Compound  Symmetry  Theory  Density of electronic states g(E) within roughly 0.4 eV on either side of the Fermi level [states/eV per atom]
Au3AgSn4  Pmma  PBEsol  0.369